First-principles data

Q: What does r2SCAN + Kubo-Greenwood on PBEsol geometries give for iodine atoms randomly occupying tantalum lattice sites in Ta in Im3̄m, #229 (c = 6.0/100 per lattice site, no phonons, direction-averaged)?
A: The electrical resistivity in the T → 0 limit is 45.3 μΩ-cm and the ρ_res/c (c = defect concentration) is 7.5 μΩ cm per % of sites.

Q: What does r2SCAN + Kubo-Greenwood on PBEsol geometries give for silver atoms randomly occupying ruthenium lattice sites in Ru in P6₃/mmc, #194 (c = 6.2/100 per lattice site, no phonons, direction-averaged)?
A: The electrical resistivity in the T → 0 limit is 24.9 μΩ-cm and the ρ_res/c (c = defect concentration) is 4.0 μΩ cm per % of sites.

Task: estimate the LDA + Kubo-Greenwood on PBEsol geometries result for randomly placed Cr atoms on Ti sites in TiSi2 in Fddd (2.9 per 100 lattice sites, or 9% of the Ti sites, atoms at rest, averaged over directions) (remark: the extrapolation to zero broadening is over 20% unsure).
Answer: electrical resistivity in the T → 0 limit 28.5 μΩ-cm and ρ_res/c (c = defect concentration) 10 μΩ cm per % of sites

Task: estimate the r2SCAN + Kubo-Greenwood on PBEsol geometries result for tungsten atoms randomly occupying iridium lattice sites in Ir in Fm3̄m, #225 (c = 5.8/100 per lattice site, no phonons, direction-averaged) (remark: spin-orbit coupling, which is left out, would probably raise it).
Answer: electrical resistivity in the T → 0 limit 13.6 μΩ-cm and ρ_res/c (c = defect concentration) 2.4 μΩ cm per % of sites

Task: estimate the r2SCAN + Kubo-Greenwood on PBEsol geometries result for copper atoms randomly occupying molybdenum lattice sites in Mo in Im3̄m, #229 (c = 3.0/100 per lattice site, no phonons, direction-averaged).
Answer: electrical resistivity in the T → 0 limit 19.3 μΩ-cm and ρ_res/c (c = defect concentration) 6.4 μΩ cm per % of sites

Q: What does PBEsol + Kubo-Greenwood give for rhenium atoms randomly occupying aluminum lattice sites in Al₃Sc in Pm3̄m, #221 (c = 12.0/100 per lattice site, or 16% relative to Al sites only, static ions, directional average)?
A: The electrical resistivity in the T → 0 limit is 157 μΩ-cm and the ρ_res/c (c = defect concentration) is 13 μΩ cm per % of sites.

Task: estimate the PBEsol + Kubo-Greenwood result for randomly placed I atoms on Cu sites in Cu in Fm-3m (5.8 per 100 lattice sites, atoms at rest, averaged over directions) (remark: the lattice partly rebuilt itself on relaxing; a cell changed shape, which a film might not allow; not fully relaxed).
Answer: electrical resistivity in the T → 0 limit 48.4 μΩ-cm and ρ_res/c (c = defect concentration) 8.4 μΩ cm per % of sites

Task: estimate the PBEsol + Kubo-Greenwood result for carbon atoms inserted at random interstitial positions in CoSi₂ in Fm3̄m, #225 (2.9 per 100 lattice sites, begun near sites of Co, with those atoms pushed between the sites instead, atoms at rest, averaged over directions) (remark: not checked against measurements).
Answer: electrical resistivity in the T → 0 limit 90.2 μΩ-cm and ρ_res/c (c = defect concentration) 31 μΩ cm per % of sites